Calculated properties

compound	space group	theory	remark	mean electronic relative permittivity	long-wavelength refractive index (mean over directions)
ZnSrPF	P4/nmm, no. 129	GGA-PBE	doubtful	7.237	2.690